Simulation summary

monoclinic Sc$_{3}$Sb$_{2}$Se [C2/m, no. 12] by DFT (r2SCAN) -> net magnetization 0.00 μ_B/atom
rhombohedral Zn$_{2}$NiSeO$_{6}$ [R3, no. 146] by r²SCAN+U -> net magnetization 0.00 μ_B/atom
monoclinic Sb$_{2}$I$_{2}$F$_{11}$ [C2, no. 5] by r²SCAN+rVV10 -> net magnetization 0.00 μ_B/atom
tetragonal Cd$_{4}$BeS$_{5}$ [I$\bar{4}$, no. 82] by DFT (r2SCAN) -> net magnetization 0.00 μ_B/atom
trigonal Na$_{2}$VS$_{2}$F [P$\bar{3}$m1, no. 164] by r²SCAN+rVV10 (remark: the magnetic order is undecided) -> net magnetization 0.00 μ_B/atom
monoclinic K$_{3}$AlO$_{3}$ [C2/m, no. 12] by hybrid DFT (HSE06) -> net magnetization 0.00 μ_B/atom
orthorhombic LiSrAs [Pnma, no. 62] by vdW-DF-cx -> net magnetization 0.00 μ_B/atom
orthorhombic Ra$_{2}$MnS$_{3}$ [Pnma, no. 62] by r²SCAN+rVV10 -> net magnetization 0.00 μ_B/atom
Al2VO5 [Pnnm] by DFT (r2SCAN) -> net magnetization 0.00 μ_B/atom
monoclinic BaMnV$_{2}$O$_{8}$ [C2/c, no. 15] by r²SCAN+U (remark: the magnetic order is undecided) -> net magnetization 0.25 μ_B/atom
orthorhombic La$_{3}$B$_{2}$N$_{4}$ [Immm, no. 71] by optB86b-vdW -> net magnetization 0.00 μ_B/atom
Hg4Te3S [P-4m2] by r²SCAN+rVV10 -> net magnetization 0.00 μ_B/atom
monoclinic Fe$_{8}$Co$_{2}$Ge [C2/m, no. 12] by DFT (r2SCAN) -> net magnetization 2.21 μ_B/atom
rhombohedral Sr$_{2}$Rh$_{3}$Sn [R$\bar{3}$m, no. 166] by DFT (r2SCAN) -> net magnetization 0.00 μ_B/atom
rhombohedral Mn$_{2}$Fe$_{5}$Al [R$\bar{3}$m, no. 166] by DFT (r2SCAN) -> net magnetization 2.44 μ_B/atom
rhombohedral Bi$_{10}$Te$_{3}$ [R$\bar{3}$m, no. 166] by r²SCAN+D4 -> net magnetization 0.00 μ_B/atom
rhombohedral Mn$_{3}$Fe$_{2}$ [R$\bar{3}$m, no. 166] by DFT (r2SCAN) (remark: the magnetic order is undecided) -> net magnetization 0.00 μ_B/atom
monoclinic CsKTiO$_{3}$ [C2/c, no. 15] by DFT (r2SCAN) -> net magnetization 0.00 μ_B/atom
cubic La$_{3}$SnN [Pm$\bar{3}$m, no. 221] by r²SCAN+rVV10 -> net magnetization 0.00 μ_B/atom
K2TeO4 [P21/c] by r²SCAN+rVV10 -> net magnetization 0.00 μ_B/atom
K2PtTe2 [Cmc21] by r²SCAN+rVV10 -> net magnetization 0.00 μ_B/atom
spinel MgSc$_{2}$Te$_{4}$ by r²SCAN+rVV10 -> net magnetization 0.00 μ_B/atom
orthorhombic perovskite YbVO$_{3}$ by DFT (r2SCAN) -> net magnetization 0.20 μ_B/atom
tetragonal PaIn [P4/mmm, no. 123] by DFT (LDA) -> net magnetization 0.00 μ_B/atom
triclinic Ag$_{6}$(TeO$_{6}$)(O$_{2}$) [P$\bar{1}$, no. 2] by r²SCAN+rVV10 -> net magnetization 0.00 μ_B/atom
cubic AuCdSn [F$\bar{4}$3m, no. 216] by DFT (r2SCAN) -> net magnetization 0.00 μ_B/atom
orthorhombic Sb$_{2}$Te$_{2}$S [Pnma, no. 62] by r²SCAN+rVV10 -> net magnetization 0.00 μ_B/atom
orthorhombic magnesium orthovanadate [Cmce, no. 64] by r²SCAN+U -> net magnetization 0.00 μ_B/atom
tetragonal RbNa$_{2}$AsO$_{4}$ [I$\bar{4}$2m, no. 121] by DFT (r2SCAN) -> net magnetization 0.00 μ_B/atom
rhombohedral KZr$_{2}$Te$_{4}$ [R$\bar{3}$m, no. 166] by optB86b-vdW -> net magnetization 0.00 μ_B/atom
tetragonal Nd$_{3}$W$_{2}$N$_{6}$ [I4/mmm, no. 139] by DFT (r2SCAN) (remark: 4f moments left out) -> net magnetization 0.00 μ_B/atom
orthorhombic caesium chromate [Pnma, no. 62] by DFT (r2SCAN) -> net magnetization 0.00 μ_B/atom